First-principles data

We ran PBEsol on neutral antisite Al on the Au sublattice (4-fold site) in LaAu<sub>4</sub>ZnAl<sub>2</sub> (R-3m) (supercell of 32 atoms) and found that its D(E) averaged from about 0.4 eV below to about 0.4 eV above E<sub>F</sub> is 0.395 states/eV per atom.
When W2MnB2 (P4/mbm) is calculated with r2SCAN-L (remark: not the ground state), the D(E) averaged from about 0.4 eV below to about 0.4 eV above E<sub>F</sub> is 0.409 states/eV per atom, the DOS spin polarization near E<sub>F</sub> is 1.34 % and the max. atomic spin moment m<sub>s</sub> is 2.071 μB.
We ran MS-PBEl on ordered Nb<sub>3</sub>Se<sub>0.5</sub>S<sub>0.5</sub> (Pm-3) and found that its D(E) averaged from about 0.4 eV below to about 0.4 eV above E<sub>F</sub> is 0.540 states/eV per atom.
We ran HSE12s on ordered Mo<sub>0.5</sub>W<sub>0.5</sub>Rh<sub>3</sub>Al<sub>2</sub> (I4/mmm) and found that its D(E) averaged from about 0.4 eV below to about 0.4 eV above E<sub>F</sub> is 0.252 states/eV per atom and its energy of mixing ΔE<sub>mix</sub> (reference states: WRh<sub>3</sub>Al<sub>2</sub> and MoRh<sub>3</sub>Al<sub>2</sub>, both in space group P4/mmm) is -2.014 meV/atom.
When RuAgO<sub>4</sub> (C2/c) is calculated with AM05, the D(E) averaged from about 0.4 eV below to about 0.4 eV above E<sub>F</sub> is 0.495 states/eV per atom.
We ran HSE06 on Ba<sub>2</sub>UCoO<sub>6</sub> (Fm-3m) (remark: doubtful) and found that its D(E) averaged from about 0.4 eV below to about 0.4 eV above E<sub>F</sub> is 0.367 states/eV per atom and its DOS spin polarization near E<sub>F</sub> is -100 %.
We ran HSE06 on a neutral Ag vacancy in Au3Ag2 (P4/m) (30-atom cell) and found that its D(E) averaged from about 0.4 eV below to about 0.4 eV above E<sub>F</sub> is 0.225 states/eV per atom.
When Ag<sub>2</sub>ZnF<sub>5</sub> (Cmcm) is calculated with LDA, the D(E) averaged from about 0.4 eV below to about 0.4 eV above E<sub>F</sub> is 0.527 states/eV per atom.
We ran PBEsol on a neutral Sr interstitial in Sr2NiH5 (I4mm) (32-atom cell) and found that its D(E) averaged from about 0.4 eV below to about 0.4 eV above E<sub>F</sub> is 0.221 states/eV per atom, its DOS spin polarization near E<sub>F</sub> is -4.85 % and its max. atomic spin moment m<sub>s</sub> is 0.286 μB.
We ran PBEsol on a neutral missing Cu atom (next to 6 Cu and 6 Si) in Cu<sub>3</sub>Si<sub>2</sub> (R-3m) (supercell of 35 atoms) and found that its D(E) averaged from about 0.4 eV below to about 0.4 eV above E<sub>F</sub> is 0.309 states/eV per atom.
We ran HSE06 on HfNb<sub>2</sub>Ga<sub>3</sub> (P2/m) and found that its D(E) averaged from about 0.4 eV below to about 0.4 eV above E<sub>F</sub> is 0.351 states/eV per atom.
When a neutral missing Sn atom (site 2 of 2) in TaSn<sub>3</sub>Se<sub>8</sub> (P-3m1) (supercell of 36 atoms) is calculated with HLE17, the D(E) averaged from about 0.4 eV below to about 0.4 eV above E<sub>F</sub> is 0.558 states/eV per atom.